DFT results

* BaSrPBr (space group R3m), (11-20) face, d_slab = 9.0 Å: HSE06 hybrid DFT calculated smallest direct gap 1.800 eV
* Pt3TeS4Se (space group R3), sheet, 1 layer: HSE06+D3 calculated smallest direct gap 2.309 eV
* HgGeS, (11-20) film, approximately 9 Å thick, with Pb on the outermost Ge sites: DFT (PBEsol) calculated smallest direct gap 0.945 eV
* BiSb3SeTe5 (space group Cm), sheet, 2 layers: rev-vdW-DF2 calculated smallest direct gap 0.406 eV